Calculated properties

We ran DFT (PBE) on In2Ga2PSb3 (space group Cm) (remark: doubtful: it includes the strain energy of another functional's geometry) and found that its ΔE_mix vs. Cm In4PSb3 and Cm Ga4PSb3 is 22.57 meV per atom.